formula & symmetry & functional & remark & energy of mixing from Zn2GeSiN4 and Zn2SnSiN4 in the Pc structure [meV/atom] \\
\hline
triclinic ordered ZnSn0.25Ge0.25Si0.5N2 & P1, no. 1 & PBEsol & doubtful: it includes the strain energy of another functional's geometry & 7.920 \\